DFT results

- Cr5LiS8 (Cm): DFT-r2SCAN m*_DOS (electrons) 8.7 mₑ, effective density of states in the conduction band at 300 K 6.4e+20 per cm³, CB1–CB2 separation within the CBM spin channel 0.00 eV, effective mass of a hole (m*_h) 9.3 mₑ, valence-band density-of-states effective mass 7.1 mₑ, VB effective density of states at 300 K 4.8e+20 per cm³
- NpRa3O6 (C2/m): DFT-r2SCAN total magnetic moment per atom 0.00 μB per atom